First-principles data

Task: estimate the r2SCAN meta-GGA result for CoRhGa2 intermetallic in Fm-3m, cubic.
Answer: B0 187 GPa

Q: What does the study of doping limits (r²SCAN, against HSE06's band edges) give for Sn7Ge3O20 in Cmmm, orthorhombic?
A: The n-type doping limit below the CBM is -2.03 eV.

Q: What does r2SCAN meta-GGA give for Ta3TcS6 (tantalum technetium sulfide) in P6_3/mcm, hexagonal (no spin)?
A: The average volume per atom is 18.0 Å³/atom.

Q: What does r2SCAN meta-GGA give for Ta7Ni18Pd3 in Pmmn?
A: The mass density is 12.54 g cm⁻³, the formation energy with respect to competing phases is 20 meV atom⁻¹, the cohesive energy per atom is 5.76 eV/atom and the DOS at the Fermi level is 0.36 per eV per atom.

Task: estimate the r²SCAN with independent particles and r²SCANh's gap result for Bi12In19IrO48 (bismuth indium iridium oxide) in R-3, rhombohedral (gap: own, wavelength: 589, thickness: 500).
Answer: spread of the absorption onset energy E_onset between polarisations 0.03 eV, α at λ = 589 nm 0.00 per μm, maximum theoretical power conversion efficiency (PCE) of a solar absorber layer 500 nm thick 10.6 % and electronic contribution to the relative permittivity at the independent-particle level 4.87

Task: estimate the r2SCAN meta-GGA result for BaSrAlTaO6 in P6_3/mmc, hexagonal.
Answer: modulus of rigidity 102 GPa and elastic modulus 254 GPa

Task: estimate the r2SCAN meta-GGA result for Ba4Nb9HO16 in P4/nmm.
Answer: B0 179 GPa

Task: estimate the r2SCAN meta-GGA result for MgSc2O4 in Fd-3m.
Answer: r2SCAN-calculated ε_inf 3.71

Q: What does r2SCAN meta-GGA give for V2CdC (vanadium cadmium carbide) in P-3m1, trigonal?
A: The mass density is 7.18 g cm⁻³, the formation energy with respect to competing phases is 43 meV atom⁻¹, the cohesive energy per atom is 4.87 eV/atom and the DOS at the Fermi level is 0.70 per eV per atom.

Task: estimate the r2SCAN meta-GGA result for Co3Si7 (cobalt silicide) in Im-3m, cubic.
Answer: average volume per atom 12.4 Å³/atom

Task: estimate the r²SCANh result for MoIn26SnP26 in F-43m (remark: the magnetic order is undecided).
Answer: net magnetic moment μ 0.04 μ_B/atom

Q: What does r²SCAN+rVV10 give for the (100) surface of LiInI2 in I-42d (remark: perhaps lowered by a distortion)?
A: The γ_surf is 0.23 J/m².

Task: estimate the r²SCAN+rVV10 result for the VO(AsO4)·2H2O (010) surface in Pc, monoclinic.
Answer: VBM depth below vacuum (semi-local functional) 8.45 eV and semi-local DFT electron affinity (EA) 5.86 eV

Q: What does r2SCAN meta-GGA give for SrHf12S8 in P2/m?
A: The specific surface energy of the easiest face in its most favourable termination is 0.70 J/m² and the work function of the most stable termination of the lowest-energy surface is 1.32 eV.

Task: estimate the the study of doping limits (r²SCAN, against HSE06's band edges) result for BeAl2SiN4 in Pc, monoclinic.
Answer: p-type pinning level E_pin − E_VBM 2.26 eV and n-type doping limit below the CBM 2.03 eV

Task: estimate the r2SCAN meta-GGA result for the (001) face of Ru4Pt3 intermetallic in I4/mmm, tetragonal.
Answer: γ_surf 1.77 J/m²